## K3HSe2O8 [C2/c]
DFT-r2SCAN results
distance to the next valence band: 0.01 eV

## Mn(VO)2(PO4)2 [P21/c]
r2SCAN+U results
nearest neighbours (P–O): 1.52 Å
nearest neighbours (V–O): 1.66 Å
nearest neighbours (Mn–O): 2.11 Å

## C₆H₈Cl₂CuN₄ [P1̄]
r2SCAN+rVV10 results
electrons per atom (filled shells, H 1s): 0.6
band centre from the valence band top (filled shells, H 1s): -7.16 eV
electrons per atom (filled shells, Cl 3p): 5.6
band centre from the valence band top (filled shells, Cl 3p): -1.82 eV

## La2PtSi2 [C2/m]
DFT-r2SCAN results
shear modulus: 40.8 GPa
Young's modulus: 104 GPa
Poisson ratio: 0.28
density: 7.40 g/cm³
hydrostatic bulk modulus: 75.4 GPa
universal anisotropy index: 0.53